Simulation summary

r²SCAN shifted to the HSE06 gap run on LaSc3Se6 (space group P21/m) finished: calculated absorption onset energy minus bandgap = 0.74 eV, photon energy hν at the 10 per micron onset of direct absorption = 2.58 eV, α at 589 nm (direct transitions only) = 3.2 per μm, theoretical maximum power conversion efficiency of a 0.5 μm thick solar cell from direct absorption = 16.0 %
DFT (r2SCAN) run on orthorhombic ZrTi₂Sn intermetallic (space group No. 63) finished: average volume per atom = 20 Å³/atom
DFT (r2SCAN) run on monoclinic CaZn₄Ge₂ (calcium zinc germanide) (space group No. 10) finished: bulk modulus = 72 GPa
DFT (r2SCAN) run on tetragonal HfNi₂Cu intermetallic (space group No. 139) finished: total DOS at the Fermi energy calculated with SOC = 0.39 per eV per atom, cohesion energy calculated with SO coupling = 5.11 eV/atom
DFT (r2SCAN) run on Mg4Pd2PtAg (space group R-3m) finished: spectral position of the reflectivity minimum = 490 nm, reflectance R(λ_dip) = 54 %
hybrid DFT (HSE06) run on SrVF7 (space group P21/m) finished: calculated band gap = 4.2 eV
DFT (r2SCAN) run on orthorhombic Ba₂VSe₃F₂ (space group No. 62) finished: ratio of bulk modulus to shear modulus = 2.07, vl = 3.68 km/s, shear sound velocity = 2.00 km/s, mean acoustic wave velocity = 2.23 km/s, Debye temperature TD = 227 K, minimal lattice thermal conductivity (k_min) = 0.50 W/m-K
r²SCAN shifted to the HSE06 gap run on tetragonal CsSi (cesium silicide) (space group No. 142) finished: refractive index at 589 nm (E ⊥ c) = 3.39, refractive index along the c axis at 589 nm = 3.15